Calculated properties

Crystal; Symmetry; Case; Functional; Remark; Isotropic hyperfine constant a_iso of ¹³⁹La [MHz]; Anisotropic ¹³⁹La hyperfine coupling constant b (A∥ = a + 2b) [MHz]
A-La₂O₃; -; O-site F adjacent to a La vacancy (FO–VLa), charge -3, spin 1/2, on the O site with 4 La at a mean 2.39 Å, about Cs symmetry, nucleus: La with 7 O at 2.37 to 2.80 Å, 3.86 Å from the atom with the most spin; r2SCAN on HSE06 geometries; "hardly checked against measurements for such a metal; the orbital term is left out, and may be large; the isotropic part lacks core polarization"; -6.98; 4.01
ordered Hf₀.₅Zr₀.₅O₂; Pc; O-site C adjacent to Zr-site La (CO–LaZr), polar orthorhombic phase, Hf and Zr in alternate (001) planes, charge 0, spin 1/2, on the O site with 1 Hf and 2 Zr at a mean 2.11 Å, about C1 symmetry, nucleus: La with 7 O at 2.33 to 2.97 Å and 1 C at 2.53 Å, part of the defect, 2.53 Å from the atom with the most spin; PBEsol on HSE06 geometries; the isotropic part lacks core polarization; -27.3; 7.49
zircon-type ZrSiO₄; -; Zr-site La adjacent to Zr-site La (LaZr–LaZr), charge +2, spin 2, about C2 symmetry, nucleus: La with 8 O at 2.30 to 2.73 Å, part of the defect, 4.85 Å from the atom with the most spin, mean of 2 alike; r2SCAN on HSE06 geometries; "the defect's images may have set the spin's place; the isotropic part lacks core polarization"; 6.87; -3.71